Computed values

MACE-MPA-0 (machine-learned potential) run on Ti-Co compound Ti₂Co (I4/mcm), neutral titanium vacancy, Co-rich limit, 24-atom supercell finished: ΔEf = 1.77 eV